DFT results

At the DFT (r2SCAN) level, LaAgCdAs2 (P3m1, #156) shows a conduction-band effective mass of 0.16 m_0.
At the PET-MAD-S 1.6 (machine-learned potential) level, LuAl2GaN4 (Pmm2, #25) shows an arithmetic mean of the Voigt and Reuss shear moduli of 80.38 GPa, a Hill-averaged Young's modulus of 209.8 GPa, a Poisson's ratio (Voigt–Reuss–Hill average) of 0.305, a polycrystalline longitudinal elastic wave velocity vl of 6.833 km s⁻¹, an aggregate shear-wave velocity VS of 3.618 km s⁻¹ and an elastic Debye temperature θD of 526.0 K.
At the rSCAN level, Ag3Al (P-6m2, #187) shows a mean atomic volume of 17 Å^3/atom.
According to SCAN+rVV10, Sr2PtCo3 (R-3m, #166) has a mean density of states in a window of roughly ±0.2 eV centred on EF of 0.690 states/eV per atom, a spin polarization near the Fermi level of -57.45 % and a maximum site-projected spin moment of 1.731 Bohr magnetons.
At the optB86b-vdW level, Rn (P63/mmc, #194) (pressure: 3 GPa) shows a calculated Eg (direct) of 4.631 eV.
At the PET-OMat-S (machine-learned potential) level, CoCN2 (R-3m, #166) shows an arithmetic mean of the Voigt and Reuss shear moduli of 51.47 GPa, a Hill-averaged Young's modulus of 138.9 GPa, an elastic stiffness coefficient c11 of 197.3 GPa, an elastic stiffness coefficient c12 of 78.56 GPa, an elastic stiffness coefficient c13 of 131.7 GPa and an elastic stiffness coefficient c33 of 447.4 GPa.
According to DFT (r2SCAN), LiAgB2S4 (I-4, #82) has a conduction-band effective mass of 0.44 m_0.
According to hybrid DFT (HSE06), Sn2Ge3S2Se3 (R3m, #160) (ε_[0001] = -1.5%, uniaxial) has a calculated Eg (direct) of 0.486 eV.